First-principles data

NiH (Fm-3m), (001) surface, 7.4 Å film by PW91 (remark: doubtful) -> N(E) within ~0.2 eV of EF 0.536 states/eV per atom
orthorhombic Mo2C (001) surface, t_film = 7.8 Å by PBE -> N(E) within ~0.2 eV of EF 0.786 states/eV per atom